- ordered Zr0.25Ti0.75O2 (No. 21), +1.2% shear strain between [100] and [010]: DFT (PBE) distance from zirconium to the closest atom in its first coordination shell 2.059 angstrom, largest Zr–ligand distance in the first coordination shell 2.126 angstrom
- ordered Hf0.5Zr0.25Ti0.25S2 (No. 10): PBE+D3(BJ) distance from zirconium to the closest atom in its first coordination shell 2.546 angstrom, largest Zr–ligand distance in the first coordination shell 2.561 angstrom
- CaZrTa2O8 (C2): DFT (PBEsol) distance from zirconium to the closest atom in its first coordination shell 2.137 angstrom, largest Zr–ligand distance in the first coordination shell 2.366 angstrom
- ordered Zr0.5Ti0.5Si (No. 11): DFT (PBEsol) distance from zirconium to the closest atom in its first coordination shell 2.657 angstrom, largest Zr–ligand distance in the first coordination shell 2.827 angstrom
- ordered Hf0.75Zr0.25S1.25Se0.75 (No. 8): r²SCAN+D3(BJ) distance from zirconium to the closest atom in its first coordination shell 2.555 angstrom, largest Zr–ligand distance in the first coordination shell 2.686 angstrom
- Zr5CN4 (No. 12): r2SCAN meta-GGA distance from zirconium to the closest atom in its first coordination shell 2.272 angstrom, largest Zr–ligand distance in the first coordination shell 2.341 angstrom
- Zr2TiNiSi4 (No. 6): DFT (PBE) distance from zirconium to the closest atom in its first coordination shell 2.700 angstrom, largest Zr–ligand distance in the first coordination shell 3.476 angstrom
- Y2ZrO5 (C2/c): DFT (PBEsol) distance from zirconium to the closest atom in its first coordination shell 2.085 angstrom, largest Zr–ligand distance in the first coordination shell 2.153 angstrom
- ZrTa4C5 (No. 12): r2SCAN meta-GGA distance from zirconium to the closest atom in its first coordination shell 2.294 angstrom, largest Zr–ligand distance in the first coordination shell 2.303 angstrom
- ordered Hf0.5Zr0.5Si0.5Ge0.5 (No. 6): r2SCAN meta-GGA distance from zirconium to the closest atom in its first coordination shell 2.707 angstrom, largest Zr–ligand distance in the first coordination shell 3.076 angstrom
- ordered Zr0.5Ti0.5Se2 (No. 10): PBE+D3(BJ) distance from zirconium to the closest atom in its first coordination shell 2.661 angstrom, largest Zr–ligand distance in the first coordination shell 2.664 angstrom
- ordered Hf0.4Zr0.6O2 (No. 12): r2SCAN meta-GGA distance from zirconium to the closest atom in its first coordination shell 2.197 angstrom, largest Zr–ligand distance in the first coordination shell 2.206 angstrom